First-principles data

With PBEsol on r2SCAN+rVV10 geometries, we obtain for a slab model of the orthorhombic Pca21 Hf0.5Zr0.5O2 (100) surface (free-standing, 6 cation layers) (polar axis c, Hf and Zr in alternate planes, 1×2 cell, bare, doped with 1 Y for Hf and 1 interstitial H per 51 Å² cell, dopants in the outermost cation layer at the face with the lower vacuum level before doping) (remark: not checked against measurements; the doped film is only metastable) a ΔE_sol for host + bixbyite Y2O3 + H2O → doped host + monoclinic HfO2 of -1.332 eV per Y and a doping-induced change in the vacuum-level step (face with the higher undoped vacuum level minus face with the lower) of 1.21 eV.